crystal	space group	system	method	remark	result
double perovskite WNiCa<sub>2</sub>O<sub>6</sub>	-	temperature: 300	DFT-HSE06	without scattering by spins	highest principal lattice thermal conductivity at 300 K from the Peierls–Boltzmann equation with the HSE06 hybrid functional 5.10 W/(m K); isotropic average of κ<sub>l</sub> at 300 K in the absence of isotopic disorder (HSE06 Boltzmann transport calculation) 4.72 W/(m K); a-axis lattice thermal conductivity at 300 K (BTE, HSE06) 4.72 W/(m K); κ<sub>ph</sub>,b (300 K, HSE06 BTE) 4.31 W/(m K); BTE-predicted c-direction phonon thermal conductivity κ<sub>ph</sub> at 300 K in HSE06 4.82 W/(m K)
Zn2V4O9	C2/m	-	r2SCAN+U	-	bulk modulus B<sub>0</sub> 185 GPa
orthorhombic NiSO<sub>4</sub>	Cmcm, orthorhombic	-	Boltzmann equation in r2SCAN+U+rVV10	without scattering by spins	minimum over directions of the lattice thermal conductivity κ<sub>l</sub> at 300 K from Boltzmann transport using r2SCAN with a Hubbard U correction 10.81 W/(m K); κ<sub>L</sub>,max/κ<sub>L</sub>,min at 300 K from the r²SCAN+U phonon BTE 1.43; orientation-averaged phonon thermal conductivity at 300 K calculated with vdW-corrected r²SCAN+U 12.42 W/(m K)
tetragonal Rh<sub>2</sub>SrP<sub>2</sub>	I4/mmm, tetragonal	-	DFT-r2SCAN	-	net spin moment 0.00 Bohr magnetons per atom
Sc3In	Pm-3m	(110) surface	DFT-r2SCAN	-	surface energy γ 1.43 J m⁻²
hexagonal Nb<sub>7</sub>Cu<sub>3</sub>O<sub>19</sub>	P6<sub>3</sub>/m, hexagonal	-	r2SCAN+rVV10	-	cell volume per atom 11.6 Å³/atom
orthorhombic Sc<sub>2</sub>GeAs	Cmcm, orthorhombic	-	r2SCAN+rVV10	-	bulk modulus B<sub>0</sub> 94 GPa
monoclinic Sn<sub>2</sub>SiTe<sub>6</sub>	C2/c, monoclinic	-	AMSET without the carriers' screening of phonons (r2SCAN's bands fitted to HSE06's, with spin-orbit coupling)	-	AMSET-calculated hole mobility μ<sub>h</sub> at 600 K 14 cm²/Vs; maximum p-type power factor at 600 K from AMSET 3.1 μW/(cm K²); AMSET-predicted Seebeck coefficient α at n<sub>h</sub> = 10¹⁹ cm⁻³ and T = 600 K 324 μV K⁻¹; maximum p-type thermoelectric figure of merit at 600 K (assumed κ<sub>L</sub>) 0.17; μ<sub>h</sub> (AMSET, 600 K, second-best axis) 11 cm²/Vs; inverse hole lifetime due to polar phonons in the impurity-free crystal at 600 K 121.2 per ps
Nd2Rh3Al9	Cmcm	(310) surface	DFT-PBEsol	-	surface energy γ 1.72 J m⁻²
monoclinic Cu<sub>2</sub>PbO<sub>2</sub>	C2/c, monoclinic	temperature: 300, mass of: Cu, mass: 197.0	Boltzmann equation in r2SCAN, with Cu's mass set to 197	-	average lattice thermal conductivity at 300 K (BTE, r2SCAN) with the atomic mass of one element changed 2.46 W/(m K); largest eigenvalue of κ<sub>lat</sub> (r2SCAN, phonon BTE, T = 300 K, one element's mass altered) 3.06 W/(m K); κ<sub>lat</sub> along the lowest-conductivity axis (T = 300 K, BTE, r²SCAN, mass of one atomic species changed) 2.08 W/(m K); ratio of κ<sub>ph</sub> along the most conductive direction to that along the least conductive at 300 K with one element assigned a different mass (Boltzmann transport, r²SCAN meta-GGA) 1.47; mean phonon thermal conductivity of the isotopically pure crystal at 300 K from the Boltzmann transport equation in r2SCAN, with the mass of one element altered 2.48 W/(m K); average phonon linewidth-to-frequency ratio at 300 K from the r2SCAN Boltzmann transport equation with the mass of one element modified 1.84 %
orthorhombic V<sub>4</sub>Sr<sub>4</sub>O<sub>11</sub>	Cmmm, orthorhombic	-	DFT-HSE06	-	calculated bandgap energy 0.00 eV
Nb3Te2	I4/mmm	-	DFT-r2SCAN	-	net spin moment 0.00 Bohr magnetons per atom